We ran RPBE//rev-vdW-DF2 on TiCl2* ⟶ TiCl* + Cl* at the Al-terminated (110) facet of γ-phase TiAl (remark: may include the slab's own magnetism) and found that its forward activation barrier from the adsorbed reactant is 0.88 eV.